Relaxed structures from a DFT study of a free-standing (111) film of 5 cation layers cut from polar orthorhombic (Pca21) ZrO2; polar axis c, with 4 × (O added as a peroxide) on each face per 46 Å² cell

They can include metastable forms, forms that only their symmetry keeps from distorting, and reference structures, such as a clean host or a free molecule. Many lattices were held, and may come from another functional. Learned potentials proposed many of the starting structures, and made any amorphous part.

A film (48 O and 20 Zr atoms), relaxed in r2SCAN+rVV10:
68
Lattice="7.1749 0 0 3.5716 6.3778 0 0 0 29.5" pbc="T T F"
O 4.856 0.458 7.008
O 3.004 3.059 7.244
O 5.428 5.273 7.423
O 7.378 2.923 7.65
O 1.086 0.105 7.787
O 8.73 5.618 7.779
O 3.94 2.716 8.32
Zr 3.587 4.81 8.579
Zr 1.914 1.887 8.749
Zr 5.242 1.077 8.906
O 6.954 2.413 8.974
Zr 7.024 4.633 8.987
O 3.367 0.288 9.43
O 9.068 3.83 9.551
O 5.126 4.531 9.841
O 10.129 6.328 9.945
O 4.731 2.002 10.749
O 1.622 1.524 10.786
O 7.218 4.579 11.115
Zr 3.47 0.477 11.709
Zr 5.355 3.677 11.811
Zr 7.193 0.234 11.947
Zr 8.851 3.408 11.857
O 3.379 4.472 11.891
O 6.975 2.266 12.482
O 5.438 5.806 12.515
O 5.198 0.047 12.603
O 2.944 2.039 12.931
O 8.294 4.027 13.755
O 5.154 3.526 13.852
O 7.219 0.185 14.137
O 3.403 0.086 14.712
Zr 7.059 2.453 14.666
Zr 8.948 5.716 14.769
Zr 3.561 2.246 14.938
Zr 5.257 5.412 14.867
O 5.417 1.439 15.435
O 3.341 4.28 15.501
O 1.593 1.988 15.585
O 6.549 4.051 15.911
O 8.737 5.62 16.842
O 4.762 5.998 16.784
O 3.62 2.121 17.129
Zr 3.444 4.48 17.62
O 6.935 2.052 17.692
Zr 1.751 1.352 17.842
Zr 5.219 1.047 17.906
Zr 7.14 4.251 17.896
O 8.983 3.452 18.179
O 5.129 3.883 18.6
O 6.871 6.215 18.589
O 10.181 6.045 18.978
O 1.427 1.395 19.889
O 4.658 1.522 19.855
O 7.282 4.008 20.042
O 3.172 4.15 20.614
Zr 5.297 3.364 20.66
Zr 7.204 6.207 20.738
Zr 3.699 6.377 20.907
O 5.372 5.374 21.144
Zr 8.649 2.922 21.422
O 6.458 1.911 21.563
O 8.989 6.14 21.902
O 3.523 3.65 21.972
O 2.79 1.181 22.119
O 8.197 4.96 22.208
O 6.753 3.035 22.443
O 1.393 1.114 22.492

A film (48 O and 20 Zr atoms), relaxed in r2SCAN+rVV10:
68
Lattice="7.1749 0 0 3.5716 6.3778 0 0 0 29.2" pbc="T T F"
O 2.763 3.074 7.022
O 5.588 0.035 7.078
O 8.425 5.166 7.143
O 4.524 6.376 7.238
O 3.709 1.992 7.259
O 5.949 6.086 7.268
O 7.157 2.505 8.177
Zr 3.134 4.97 8.15
Zr 1.926 1.533 8.306
O 4.992 3.846 8.285
Zr 5.352 1.598 8.615
Zr 7.047 4.603 8.665
O 3.73 0.248 9.263
O 9.1 3.831 9.373
O 4.966 4.768 9.438
O 6.479 0.136 9.597
O 1.643 1.425 10.401
O 4.713 2.219 10.42
O 7.115 4.492 10.77
Zr 3.505 0.473 11.339
Zr 8.862 3.368 11.471
Zr 7.193 0.26 11.588
Zr 5.326 3.741 11.618
O 3.372 4.538 11.602
O 7.001 2.271 12.173
O 5.465 5.831 12.182
O 5.206 0.103 12.266
O 2.986 2.081 12.57
O 8.305 4.055 13.405
O 5.178 3.552 13.592
O 7.237 0.197 13.816
Zr 7.095 2.472 14.349
O 3.423 0.115 14.392
Zr 8.968 5.723 14.432
Zr 3.581 2.259 14.61
Zr 5.274 5.47 14.586
O 5.439 1.462 15.11
O 3.354 4.297 15.188
O 1.622 1.987 15.259
O 6.593 4.084 15.595
O 8.763 5.644 16.52
O 4.782 6.021 16.484
O 3.641 2.146 16.809
Zr 3.456 4.495 17.3
O 6.962 2.074 17.37
Zr 1.778 1.379 17.538
Zr 5.245 1.069 17.58
Zr 7.159 4.277 17.578
O 9.001 3.473 17.867
O 5.15 3.906 18.279
O 6.892 6.24 18.269
O 10.199 6.067 18.662
O 4.678 1.546 19.534
O 1.451 1.419 19.576
O 7.302 4.033 19.727
Zr 5.316 3.388 20.338
O 3.19 4.172 20.297
Zr 7.224 6.232 20.419
Zr 0.145 0.021 20.589
O 5.391 5.398 20.822
Zr 8.669 2.947 21.111
O 6.482 1.936 21.24
O 9.008 6.165 21.583
O 3.544 3.673 21.655
O 2.81 1.204 21.804
O 8.216 4.985 21.893
O 6.77 3.056 22.127
O 1.413 1.136 22.178
